First-principles data

PET-OMAD-S (machine-learned potential) predicts that Ga2SbBi (space group I-42d) has an elastic constant C44 of 28.59 GPa, a Poisson's ratio (Hill average) of 0.288, a longitudinal speed of sound in a polycrystal of 3.318 km/s, a transverse speed of sound in a polycrystal of 1.809 km/s and an elastic Debye temperature of 193.3 K.

GGA-PBEsol predicts that RuCuAl2 (space group Fm-3m) has an elastic constant C44 of 112.2 GPa and a Poisson's ratio (Hill average) of 0.356.

PET-MAD-S 1.6 (machine-learned potential) predicts that BaP2O6 (space group P-31m) has an elastic constant C44 of 71.39 GPa, a Poisson's ratio (Hill average) of 0.223, a longitudinal speed of sound in a polycrystal of 7.780 km/s, a transverse speed of sound in a polycrystal of 4.644 km/s and an elastic Debye temperature of 672.0 K.

PET-OMat-S (machine-learned potential) gives CdSm2Y (space group P4mm) an elastic constant C44 of 33.17 GPa, a Poisson's ratio (Hill average) of 0.263, a longitudinal speed of sound in a polycrystal of 3.197 km/s, a transverse speed of sound in a polycrystal of 1.813 km/s and an elastic Debye temperature of 192.3 K.

PET-OMat-S (machine-learned potential) predicts that BaPb2S3 (space group P-3m1) has an elastic constant C44 of 37.29 GPa, a Poisson's ratio (Hill average) of 0.267, a longitudinal speed of sound in a polycrystal of 3.649 km/s, a transverse speed of sound in a polycrystal of 2.058 km/s and an elastic Debye temperature of 221.3 K.

PET-OMAD-S (machine-learned potential) predicts that defect chalcopyrite HgIn2Se4 has an elastic constant C44 of 23.60 GPa, a Poisson's ratio (Hill average) of 0.257, a longitudinal speed of sound in a polycrystal of 2.837 km/s, a transverse speed of sound in a polycrystal of 1.623 km/s and an elastic Debye temperature of 176.3 K.

GGA-PBEsol predicts that TiRuGe (space group P63/mmc) has an elastic constant C44 of 21.52 GPa, a Drude plasma energy (mean over directions) of 5.449 eV, a Drude plasma energy (in the basal plane) of 4.827 eV, a Drude plasma energy (along c) of 6.516 eV, a resistivity times mean free path, ρλ (mean over directions) of 8.754 10⁻¹⁶ Ω m² and a resistivity times mean free path, ρλ (in the basal plane) of 11.43 10⁻¹⁶ Ω m².

PET-OMat-S (machine-learned potential) predicts that TaTiMo4 (space group P-3m1) has an elastic constant C44 of 76.01 GPa, a Poisson's ratio (Hill average) of 0.361, a longitudinal speed of sound in a polycrystal of 5.358 km/s, a transverse speed of sound in a polycrystal of 2.497 km/s and an elastic Debye temperature of 331.1 K.

PET-OMAD-S (machine-learned potential) gives Ga4Al3Sb7 (space group R3m) an elastic constant C44 of 24.13 GPa, a Poisson's ratio (Hill average) of 0.258, a Vickers hardness (empirical estimate) of 4.153 GPa, a longitudinal speed of sound in a polycrystal of 4.110 km/s, a transverse speed of sound in a polycrystal of 2.346 km/s and an elastic Debye temperature of 253.3 K.

MACE-MPA-0 (machine-learned potential) predicts that BaZrCu (space group P4/nmm) (remark: doubtful: it relaxed to a cell whose proportions differ from the given one's by over 8%) has an elastic constant C44 of 22.91 GPa, a Poisson's ratio (Hill average) of 0.347, a longitudinal speed of sound in a polycrystal of 3.038 km/s, a transverse speed of sound in a polycrystal of 1.471 km/s and an elastic Debye temperature of 159.8 K.

HSE06 hybrid DFT gives Rb2CuF5 (space group P4/mmm) (remark: not the ground state) an elastic constant C44 of 12.78 GPa, a largest spin moment on one atom of 1.311 μB, a Poisson's ratio (Hill average) of 0.259, a longitudinal speed of sound in a polycrystal of 3.534 km/s, a transverse speed of sound in a polycrystal of 2.017 km/s and an elastic Debye temperature of 250.2 K.

PET-OMat-S (machine-learned potential) gives Sn3Ge2Si (space group P3m1) an elastic constant C44 of 26.60 GPa, a Poisson's ratio (Hill average) of 0.238, a Vickers hardness (empirical estimate) of 4.483 GPa, a longitudinal speed of sound in a polycrystal of 4.159 km/s, a transverse speed of sound in a polycrystal of 2.437 km/s and an elastic Debye temperature of 260.9 K.